Calculated properties

1. Lu2ScO3Cl3 [C2/m]: BEEF-vdW calculated density 5.38 g cm⁻³
2. Li₂ZrTe₃ [C2/m]: BEEF-vdW calculated density 5.10 g cm⁻³
3. KBBr₄ [P4/nbm]: DFT-r2SCAN calculated density 3.21 g cm⁻³, energy relative to competing phases 61 meV/atom, E_coh per atom 3.07 eV atom⁻¹
4. MoAlSi [P3₂12]: DFT-r2SCAN calculated density 5.90 g cm⁻³, energy relative to competing phases 16 meV/atom, E_coh per atom 5.03 eV atom⁻¹, D(E_F) 0.54 per eV per atom